DFT results

PBEsol predicts that Mg3Cd (P63/mmc) has a density of states at the Fermi level of 0.393 states/eV per atom.
Measurements on CoFe (Pm-3m) find an ordered moment of 2.9 μB (for Fe). optB88-vdW gives B2 CoFe (Pm-3m) a density of states at the Fermi level of 0.861 states/eV per atom, a mean Fermi velocity of 3.077 10⁵ m/s, a spin polarisation near the Fermi level of -69.12 % and a largest spin moment on one atom of 2.718 μB.